Computed values

NiSi (Pnma), off-center H on Ni's site; r2SCAN (remark: not checked against measurements); formation energy relative to that of H's most stable site (extreme Ni-rich limit, where a native defect costs no energy): 2.64 eV; formation energy relative to that of H's most stable site (extreme Si-rich limit, where a native defect costs no energy): 0.00 eV; formation energy relative to that of H's most stable site (chemical potentials midway between their two extremes): 0.82 eV